DFT results

the aqueous cleavage of the Si-O bond of SiF-O at a corner of the cube Si8O12, whose other corners bear H (a cluster model of SiO2) by H3PO4 (microsolvated by 3 extra waters, 1 mol/L etchant, associative route) was studied in ωB97M-V/C-PCM//B3LYP-D4 (remark: this method missed its lab check; the change with temperature is unreliable), where its log10 of the Eyring rate per bond in s⁻¹ (80 °C, 1 mol/L of etchant) equals -1.5 and its log10 of the Eyring rate per bond in s⁻¹ (160 °C, 1 mol/L of etchant) equals -0.9.